{"formula": "intermetallic Y3PdPtCd4", "sg": "Cm", "xc": "LDA", "remark": "doubtful: it includes the strain energy of another functional's geometry", "enthalpy of mixing ΔH_mix from the C2/m end members Y3Pd2Cd4 and Y3Pt2Cd4 [meV/atom]": -0.399}